First-principles data

Crystal & Case & Functional & Largest C-Ru-N angle [degrees] \\
\hline
gaseous Ru(CO)3(NH3)⁻ & doublet, anion of: amminetricarbonylruthenium & ωB97X-D3(BJ) & 149 \\